1. single Cu atom on a pristine 2D GaSe sheet, one monolayer thick and freestanding, adsorbed state, 64-atom supercell of the sheet: HSE06+rVV10 on r²SCAN+rVV10 geometries highest occupied level relative to vacuum on the atom side -4.10 eV, lowest unoccupied eigenvalue aligned to the electrostatic vacuum potential on the atom's side -3.61 eV
2. one In atom on free-standing monolayer 1T-ZrS2 with two S vacancies, one in each face and as close as they can be, where it lands, in a periodic sheet of 46 atoms: r²SCAN+rVV10 (remark: the spin state depends on the k-mesh) highest occupied level relative to vacuum on the atom side -5.03 eV, lowest unoccupied eigenvalue aligned to the electrostatic vacuum potential on the atom's side -4.90 eV
3. one Sn atom on free-standing monolayer GaS with one S vacancy in the upper face, where it lands from above, in a periodic sheet of 63 atoms: r²SCAN+rVV10 highest occupied level relative to vacuum on the atom side -5.70 eV, lowest unoccupied eigenvalue aligned to the electrostatic vacuum potential on the atom's side -4.78 eV
4. Fe adatom on a free-standing 1T-PtSe2 monolayer with a nearest-neighbour Se divacancy across the layer, one vacancy in the top and one in the bottom face, adsorbed state, 46-atom supercell of the sheet: r²SCAN+rVV10 highest occupied level relative to vacuum on the atom side -5.06 eV, lowest unoccupied eigenvalue aligned to the electrostatic vacuum potential on the atom's side -4.55 eV
5. W adatom on a free-standing 1T-HfS2 monolayer with a nearest-neighbour S divacancy across the layer, one vacancy in the top and one in the bottom face, adsorbed state, 46-atom supercell of the sheet: r²SCAN+rVV10 (remark: the spin state depends on the k-mesh) highest occupied level relative to vacuum on the atom side -5.00 eV, lowest unoccupied eigenvalue aligned to the electrostatic vacuum potential on the atom's side -4.80 eV
6. one In atom on free-standing monolayer 1H-WSe2 with a vacancy of one W and all its six Se neighbours, where it lands, in a periodic sheet of 74 atoms: HSE06+rVV10 on r²SCAN+rVV10 geometries highest occupied level relative to vacuum on the atom side -5.52 eV, lowest unoccupied eigenvalue aligned to the electrostatic vacuum potential on the atom's side -4.96 eV
7. isolated Co atom on a suspended pristine 1H-MoTe2 monolayer, adsorbed state, 63-atom supercell of the sheet: r²SCAN+rVV10 highest occupied level relative to vacuum on the atom side -4.46 eV, lowest unoccupied eigenvalue aligned to the electrostatic vacuum potential on the atom's side -3.80 eV
8. free-standing monolayer 1T-PtSe2 with one Pt vacancy and one adsorbed Y atom, deposited from above, final relaxed position, 47 atoms in the periodic sheet: r²SCAN+rVV10 highest occupied level relative to vacuum on the atom side -5.49 eV, lowest unoccupied eigenvalue aligned to the electrostatic vacuum potential on the atom's side -5.00 eV